Calculated properties

crystal  symmetry  case  method  remark  result
Ir substituting for one Nb atom at a depth of 4.1 Å in Si-terminated NbSi2(10-12)  -  -  rev-vdW-DF2  this method missed its lab check on pure metals  substitution energy of Ir for Nb relative to bulk Ir and bulk Nb 1.03 eV
gas-phase abstraction by OH from Rh(EtCp)(CO)2 giving Rh(cyclo[C(CHCH3)CHCHCHCH])(CO)2 and H2O  -  -  ωB97X-D3(BJ)  -  entropy of activation at 298 K with respect to the free reactants (doublet channel, 1 bar standard state) -147.0 J/(mol K); zero-point energy correction to the activation enthalpy from separated reactants (doublet pathway) -6.2 kJ mol⁻¹
amorphous In-Ga-Zn oxide (In:Ga:Zn = 2:1:3)  -  O atom (neighbours Ga at 1.86 Å (which has 4 O), Zn at 1.89 Å (4 O), Zn at 2.02 Å (4 O); 3.76 Å from the defect) at an O vacancy holding one H (charge -1; as H on metal; the missing O was bonded to 2 In and 1 Ga; nearest metals Ga at 2.0 Å, In at 2.4 Å, In at 2.4 Å, Zn at 3.1 Å and Ga at 3.1 Å)  LAK on r2SCAN geometries  such values missed their lab check; a learned potential made the glass; it may ionize in a larger cell; metals trap two of the electrons, and in HSE06 such forms are almost never as stable as charge +1; includes a lasting rearrangement of the glass; the sign means little, as η is near 1  NQCC C_Q for ¹⁷O 2.75 MHz; electric-field-gradient (EFG) asymmetry η 0.99
an O vacancy near the interface of HfO2/SiO2 on Si(001)  -  1.8 Å into the amorphous HfO2 from interface 3, the second interface of SiO2 with HfO2, at a site bonded to 3 Hf  hybrid DFT (HSE06)  one site in one model; this method missed its lab check  isotropic Hf-177 hyperfine coupling constant of the atom with the largest spin density, charge state +1 232.0 MHz
TMS-functionalized α-cristobalite SiO2(101) with 2.4 O-TMS and 2.4 OH per nm²  -  N atom (in a molecule with no bond to the surface; bonded to 2 C and Zr; one of 4 alike) of intact adsorbed Zr(NEtMe)4, θ = 0.61 nm⁻²  r2SCAN on r2SCAN+rVV10 geometries  one of several forms of this termination  ground-state QTAIM charge of N -1.32 e; Bader charge on core-ionised N, counting the hole's positive charge -1.22 e; ΔN_Bader of the adsorbate (core-hole state minus ground state, overestimates charge transfer) 0.06; full span of initial-state N 1s XPS shifts within the set of like atoms (highest − lowest) 0.09 eV
amorphous In-Ga oxide (In:Ga = 1:5)  -  O atom (bonded to 2 In and 2 Ga; 2.98 Å from the defect) at an O vacancy holding two H (charge +2; as one H on metal and a hydroxyl; the missing O was bonded to 1 In and 2 Ga; nearest metals Ga at 1.8 Å, Ga at 1.9 Å, In at 2.3 Å, Ga at 3.1 Å and Ga at 3.3 Å)  DFT (r2SCAN)  such values missed their lab check; a learned potential made the glass; the sign means little, as η is near 1  NQCC C_Q for ¹⁷O 1.81 MHz; electric-field-gradient (EFG) asymmetry η 0.98
clean RuAl(110)  -  ordered monolayer of the sulfonic acid C4H10O3S (R-SO3H → RSO3* + ½ H2, R = butyl), 3.99 × 10¹⁴ molecules/cm², 1 per cell  BEEF-vdW on rev-vdW-DF2 geometries  not checked against measurements; r2SCAN+rVV10's magnetism here may be an artefact  ΔE_rxn per molecule (vs uncoated surface + gas, negative if favourable) -1.58 eV; work function of the unfunctionalized surface 4.91 eV
As on Ga's site with added H near the interface of Al2O3 on cation-terminated In0.5Ga0.5As(001)  -  depth 3.1 Å in In0.5Ga0.5As from interface 1, upper cation-terminated In0.5Ga0.5As(001)/Al2O3 interface  DFT (r2SCAN)  one site in one model; the passivant doesn't stay bonded at the defect; not checked against measurements  passivation reaction energy relative to H2 molecules, with the Fermi level at In0.5Ga0.5As midgap (negative if exothermic) 0.23 eV
In-Zn-O in the amorphous phase (In:Zn at. ratio 5:1)  -  O atom (neighbours Zn at 1.98 Å (which has 4 O), In at 2.14 Å (5 O), In at 2.15 Å (6 O), In at 2.39 Å (5 O)), sample 3, generated by quenching, no defect introduced, smeared by 1 eV, energy axis anchored to the peak position measured for ZnO  r2SCAN with half a core hole  such values missed their lab check; a learned potential made the glass  leading-edge position of the O K-edge XAS at σ_abs = 0.25 Mb 531.05 eV; normalized first moment of the O K-edge XAS spectrum over 528–548 eV 538.45 eV; O K-edge XANES peak energy (peak 1 of 4) 532.9 eV; energy position of oxygen K-edge XANES peak 2 of 4 535.5 eV; hν at O K-edge XAS peak 3 of 4 538.5 eV; O K-edge XAS peak position (4th of 4 peaks) 542.8 eV
cubic Y2O3  Ia-3  Al on Y's site next to interstitial H, charge +2, spin 1/2, on the Y site with 6 O at a mean 2.28 Å, about C1 symmetry, nucleus: Al with 4 O at 1.80 to 1.82 Å, part of the defect, 3.09 Å from the atom with the most spin  hybrid DFT (HSE06)  the sign means little, as η is near 1  ²⁷Al CQ 5.91 MHz; EFG asymmetry (Vxx − Vyy)/Vzz 0.93
bare (0001) face of beta-Si3N4  -  O atom (in OH; bonded to H, and to Si of the surface; donating an H bond to N; one of 2 alike) of reacted H2O2 (split into 2 × OH (on Si)), θ = 0.67 nm⁻²  r2SCAN ΔSCF on r2SCAN+rVV10 geometries  its lab check passed, but had no case like this; the surface is metastable, as it has a lower form; other products may be lower  BE(O 1s) relative to E_vac of the surface prior to adsorption (single-line experimental calibration) 536.53 eV
Ni incorporated on an interfacial Al lattice site in a commensurate Al3Sc(111)/Ti(0001) heterostructure  -  1 solute per 0.87 nm², 1:4 surface unit cell match, twist angle 0°, Ti strain -1.6% and -1.6%  DFT (PBEsol)  the same calculation in r2SCAN missed its lab check; an idealized interface, with no sites tried inside the Ti; the conductor would break within itself first  Rice-Wang strengthening energy per solute atom (positive = strengthening, negative = embrittling), solute remaining on the Al3Sc surface 0.21 eV